{"formula": "Ge (germanium)", "case": "vacancy adjacent to F in an interstitial position, lowest formation energy configuration for each q", "xc": "HSE", "remark": "the spin is unsure", "V_rel (q = -1, EF = VBM) [Å3]": -1.8, "relaxation volume for q = -1, EF at the CBM [Å3]": -10.0, "minimum dE_f/dε over defect orientations for biaxial tensile strain in the (001) plane, q = -1, EF at the VBM [meV/%]": 7, "largest (most positive) strain derivative of the formation energy among defect orientations, (001) biaxial tension, charge state -1, Fermi level at the valence band maximum [meV/%]": 18, "rate of change of the formation energy with uniaxial-stress tensile strain along [110], q = -1, Fermi energy at the valence band edge, lowest value over orientations [meV/%]": -35, "formation energy change per unit tensile strain under [110] uniaxial stress, highest value over orientations, q = -1, EF at the valence band maximum [meV/%]": 49}
{"formula": "zirconium at the coincidence-lattice interface between Mo(110) and the Si-terminated (111) face of cubic 3C-SiC", "case": "Γ = 1/0.84 atoms/nm², 6:5 interface supercell, twisted by 19.5°, SiC lattice strained 2.3% and 0.2%", "xc": "r²SCAN", "remark": "not checked against measurements; an idealized interface, with no sites tried inside the SiC; includes a transfer of charge that parted faces wouldn't have", "solute free-surface segregation energy, SiC fracture surface vs bulk Mo substitutional site (negative if favourable) [eV]": -0.12}
{"formula": "short-circuited Pt(111)/Hf₀.₅Zr₀.₅O₂(111)/Pt(111) capacitor with the film in the ferroelectric Pca2_1 phase", "case": "6 cation planes thick, ordered alloy, fcc Pt strained to fit the film, abrupt single-domain model, polarization counted from cubic fluorite, with 1 O added for each outermost cation at its top interface, polarized away from the top interface, at the interface that the polarization points toward", "xc": "r2SCAN+rVV10", "remark": "not checked against measurements; an electrode reconstructed", "Zr(film)–Pt(electrode) contacts per unit interface area [per nm²]": 15.5, "shortest distance from a film zirconium atom to an electrode platinum atom [Å]": 2.88, "average length of interfacial contacts between Zr atoms of the film and Pt atoms of the electrode [Å]": 3.34}
{"formula": "GaN (gallium nitride)", "case": "N-site F adjacent to Ga-site Fe, charge +1, spin 2, about Cs symmetry, nucleus: Ga with 4 N at 1.94 to 1.96 Å, 2.88 Å from the atom with the most spin, mean of 2 alike", "xc": "HSE", "⁶⁹Ga quadrupole coupling constant [MHz]": 3.43, "quadrupole asymmetry parameter": 0.62, "Voronoi spin population of the atom [electrons]": 0.001, "s contribution to the site's PAW-sphere spin magnetisation [electrons]": 0.002, "p contribution to the site's PAW-sphere spin magnetisation [electrons]": 0.002, "d-projected spin magnetization within the atom's PAW sphere [electrons]": 0.001}
{"formula": "amorphous In-Zn oxide (In:Zn = 1:1)", "case": "O atom (of those within 4 Å) whose 1s level changes most at an O vacancy holding two H (charge 0)", "xc": "LAK ΔSCF on r2SCAN geometries", "remark": "not checked against measurements; a learned potential made the glass; some sites aren't minima in HSE06; some sites include a lasting rearrangement of the glass", "average O 1s chemical shift from the mean oxygen binding energy in the defect-free film (7 sites) [eV]": 0.01, "lowest of 7 site-resolved oxygen 1s binding-energy shifts, with the oxygen mean in the defect-free film taken as zero [eV]": -0.19, "O 1s core-level shift (CLS) from the mean O 1s BE of the defect-free film, maximum across 7 sites [eV]": 0.41, "dispersion (1 s.d.) of oxygen 1s core-level shifts among 7 sites [eV]": 0.20}
{"formula": "interfacial S at coincident Ru(0001)/TiN(001)", "case": "Γ = 1/1.01 atoms/nm², 16:11 interface supercell, twisted by 4.3°, TiN lattice strained 3.1% and -0.2%", "xc": "GGA-PBEsol", "remark": "the same calculation in r2SCAN missed its lab check; an idealized interface, with no sites tried inside the TiN", "Rice-Wang change in work of separation per solute atom, solute on the Ru fracture surface (negative if embrittling) [eV]": -2.17}
{"formula": "isolated O atom adsorbed on the bare (101) facet of anatase TiO₂", "xc": "GGA-PBEsol", "remark": "the same calculation in r2SCAN+rVV10 missed its lab check on barriers", "hopping diffusion barrier along the second easiest direction [eV]": 1.410}
{"formula": "SiH₂I₂(ads) → SiHI₂(ads) + H(ads) on Si-terminated NbSi₂(101̄2)", "xc": "harmonic transition-state theory on r2SCAN+rVV10//rev-vdW-DF2", "remark": "the same calculation in rev-vdW-DF2 missed its lab check on barriers; an adsorbate has partly split; the barrier may be far too high, as the top wasn't joined to the reactant; it probably has a faster way to split; no saddle, as the path falls straight to the products; further bonds break past the saddle", "log10 of the forward rate constant in s⁻¹ at 200 °C": 8.4, "log10 of the forward rate constant in s⁻¹ at 300 °C": 9.1, "log10 of the forward rate constant in s⁻¹ at 400 °C": 9.7}
{"formula": "In-N bond-breaking step in wet etching by aqueous HF₂⁻ (with InN in alkali modeled as the [In(OH)₃-NH₂]⁻ cluster)", "case": "3 additional explicit water molecules, 1 M etchant, pathway in which the metal first binds the incoming group", "xc": "LC-ωPBE-D3(BJ)/SMD//B3LYP-D4", "remark": "this method missed its lab check; the change with temperature is unreliable; continuum solvation is poor at so high a charge; another path, with a much lower barrier, may be taken instead; the metal has fewer neighbors than in many solids, so may react far more easily than its film; the metal may hold too few waters; ωB97M-V's barriers on metals are below measured ones", "log10 k (Eyring, per bond, k in s⁻¹, 80 °C, 1 M etchant)": 7.7}
{"formula": "amorphous In-Ga-Zn oxide (In:Ga:Zn = 1:1:4)", "case": "O atom (bonded to 1 Ga and 3 Zn; to 1 Ga and 2 Zn without the defect; 2.41 Å from the defect) at an O vacancy with one H 3.4 Å away (charge -1; as H on metal; the missing O was bonded to 1 Ga and 2 Zn; the metals nearest to the vacant site are Zn at 1.6 Å, Zn at 1.7 Å, Zn at 2.1 Å, Zn at 2.2 Å and Zn at 3.3 Å)", "xc": "HSE06 on r2SCAN geometries", "remark": "such values missed their lab check; a learned potential made the glass; it may ionize in a larger cell; metals trap two of the electrons, and in HSE06 such forms are almost never as stable as charge +1; includes a lasting rearrangement of the glass", "¹⁷O quadrupole coupling constant (C_Q) [MHz]": 2.14}
{"formula": "clean (111) surface of iridium", "case": "band of the skeletal bend at N bonded to two C and two Ir (mixed with the rock of CH3 bonded to N; the higher in wavenumber of 2 such; one mode per cell) at the reacting site after the step SiMe3* → SiMe2* + Me* (earlier: SiMe3(NMe2) dissociates at its bond to NMe2), in-plane cell area of 1.0 nm²", "xc": "r2SCAN+rVV10", "remark": "the product may have lower forms", "proportion of the band due to the named motion [%]": 52}
{"formula": "the reaction Mo(N(CH3)2)4* → Mo(CH3NCH2)(N(CH3)2)3* + H* on Mo(110) precovered with 9.1 CO per nm²", "case": "1.75 nm² cell", "xc": "RPBE//rev-vdW-DF2", "remark": "any barrier to entering the layer is left out", "Ea,app (from the gas-phase reactant) [eV]": 0.44}
{"formula": "siloxane-terminated α-quartz SiO₂(0001) surface", "case": "Al atom (bonded to 2 C and Cl, and to O of the surface) of intact adsorbed AlMe2Cl, surface coverage 0.70 nm⁻²", "xc": "PBEsol ΔSCF on r2SCAN+rVV10 geometries", "remark": "not checked against measurements", "Al 2p3/2 core-electron binding energy shift (ΔCEBE) relative to Al attached to 2 C and Cl in an isolated (CH3)2AlCl molecule [eV]": -1.48}
{"formula": "near-interfacial V_O defect with one F atom added, a-ZrO₂ on a-Al₂O₃", "case": "a-Al₂O₃ side of interface 1, d = 0.1 Å", "xc": "r²SCAN", "remark": "one site in one model; one charge is only metastable; the glass itself may hold the carrier; the defect moves or rebonds away from this site; includes a wider rearrangement of the stack; the same calculation in HSE06 missed its lab check", "Et − Ev (+2/+1), a-ZrO₂ [eV]": -0.15}
{"formula": "Hf at the coincidence interface of Cu(111) with Ta-terminated trigonal Ta2N(0001)", "case": "one solute atom per 0.72 nm², matched at 13:9 surface cells, rotated by 13.9°, Ta2N strained by -1.2% and -1.2%", "xc": "r²SCAN", "remark": "not checked against measurements; an idealized interface, with no sites tried inside the Ta2N", "minimum segregation energy over all sites, relative to a substitutional site in bulk Cu (negative if bound) [eV]": -0.30}
{"formula": "bare rutile SnO₂(110)", "case": "ordered monolayer of the amine C12H27N (R-NH2 → RNH2*, R = dodecyl), surface density 3.11 molecules per nm², 2 in each cell", "xc": "BEEF-vdW on rev-vdW-DF2 geometries", "remark": "not checked against measurements; sensitive to the slab's thickness", "grafting energy per molecule from the vapour onto the ungrafted surface (favourable when negative) [eV]": -2.04}
{"formula": "AlN (aluminum nitride)", "case": "Al-site Zn adjacent to a N vacancy defect, charge -1, spin 1/2, about Cs symmetry, nucleus: Al with 4 N at 1.87 to 1.89 Å, 3.05 Å from the atom with the most spin", "xc": "DD-PBE0 on HSE06 geometries", "²⁷Al CQ [MHz]": 0.71, "Voronoi spin population of the atom [electrons]": 0.008}
{"formula": "HF-mediated Si–Ge bond scission in the SiGe model cluster Si(OH)F₂-GeH₃ in water", "case": "3 additional explicit H₂O, etchant at 1 mol L⁻¹, associative reaction path", "xc": "ωB97M-V/C-PCM//B3LYP-D4", "remark": "this method missed its lab check", "Gibbs energy change ΔG for forming the prereaction complex from the separated reactants at 25 °C [kJ mol⁻¹]": 26.6, "relative Gibbs free energy of TS1 (Si-F bond forming and 2 H transfers, 25 °C, separated reactants set to zero) [kJ mol⁻¹]": 39.2, "G(adduct intermediate) − G(separated reactants) at 25 °C [kJ mol⁻¹]": 22.5, "free energy at 25 °C of the transition state TS2 for Si–Ge cleavage with 2-fold H transfer relative to the reactants at infinite separation [kJ mol⁻¹]": 82.4, "Gibbs free energy of the product complex relative to the separated reactants at 25 °C [kJ mol⁻¹]": -82.2}
{"formula": "bare Ru(0001)", "case": "band of the symmetric W-F stretch of F bonded to W (one mode per cell) at the reacting site after the step WF5* → WF4* + F* (earlier: WF6 dissociates at its bond to F), 1.0 nm² cell", "xc": "r2SCAN+rVV10", "remark": "the product may have lower forms", "mean bond length ⟨r⟩ of the stretching bonds [Å]": 1.847, "Cartesian harmonic force constant k coupling the two atoms along their bond [eV/Å²]": 27.5}
{"formula": "amorphous Ga-Zn-O with Ga:Zn = 5:1", "case": "O atom (bonded to 3 Ga and 1 Zn; to 3 Ga without the defect; 2.77 Å from the defect) at an O vacancy with one H 2.9 Å away (charge -1; as H on metal; the missing O was bonded to 3 Ga; the metals nearest to the vacant site are Ga at 1.5 Å, Ga at 1.6 Å, Ga at 2.1 Å, Ga at 3.1 Å and Ga at 3.5 Å)", "xc": "LAK on r2SCAN geometries", "remark": "such values missed their lab check; a learned potential made the glass; metals trap two of the electrons", "¹⁷O quadrupole coupling constant (C_Q) [MHz]": 4.33}
{"formula": "In-doped Σ11 (332)[11̄0] symmetric tilt grain boundary in fcc Cu", "case": "Cu substitutional site, 0.7 Å off the boundary plane, 1 solute/1.20 nm²", "xc": "r²SCAN", "remark": "this method missed its lab check", "solute segregation energy, referenced to a substitutional site in bulk Cu (negative values favour segregation) [eV]": -0.33}
{"formula": "Ga-O bond breaking by H2O in the water-solvated GaCl₂(H₂O)-OGa(OH)₂(H₂O) cluster model of Ga₂O₃", "case": "3 extra explicit H2O, pure water, hydrolysis reaction", "xc": "PBE0-D3(BJ)/SMD//B3LYP-D4", "remark": "this method missed its lab check; the metal has fewer neighbors than in many solids, so may react far more easily than its film; the metal may hold too few waters; ωB97M-V's barriers on metals are below measured ones; forms with a further bridge, which can be much lower, were left out", "Gibbs free energy barrier at 25 °C (largest rise from the reactants or any preceding minimum) [kJ mol⁻¹]": 34.8, "log10 of the Eyring rate constant per bond (s⁻¹) in pure water at 25 °C": 6.7}
{"formula": "(110) face of bare niobium", "case": "ordered monolayer of the amine C8H19N (R-NH2 → RNH2*, R = octyl), surface density 5.21 molecules per nm², 2 in each cell", "xc": "rev-vdW-DF2", "remark": "this kind of calculation missed its lab check", "ML thickness (top atom of uncoated substrate to top atom of film, leaving out H) [Å]": 11.7}
{"formula": "a shorted capacitor of polar (Pca21) Hf0.5Zr0.5O2 (001) between Mo(110) electrodes", "case": "8 cation planes thick, ordered alloy, bcc Mo strained to fit the film, abrupt single-domain model, polarization counted from cubic fluorite, with Zn in place of all the outermost cations and 1 O removed for each outermost cation at its top interface, polarized away from the top interface", "xc": "PBEsol with a finer k-mesh on r2SCAN+rVV10 geometries", "remark": "the same calculation in HSE06 missed its lab check", "electron barrier Φe at the interface with negative bound polarization charge [eV]": 2.10, "φBn at the interface where P points from the film into the electrode [eV]": 1.15, "depth of the valence-band maximum below the electrode Fermi level (P away from the interface) [eV]": 1.96, "hole SBH at the interface on the head side of the polarization vector [eV]": 2.91}